{"compound": "Ta-Ir-Bi compound Ta4Ir5Bi5", "space_group": "I-4", "system": "on the lattice of Ta4Ir5Sb5", "method": "DFT (r2SCAN)", "hole eff. mass (directional harmonic avg.) [m_e]": 0.637}